clean Si(100)-p(2×2) buckled-dimer surface after addition of 6.8 HF per nm², recoil ejection of F from the surface, kick along the outward normal to the F atom, which has 1 F-Si bond to the surface and is outermost, 1.18 nm² cell at 0 K / r2SCAN (remark: on a coarse k-mesh that may miss the band edges) / calculated band gap of the slab (before the kick) 1.91 eV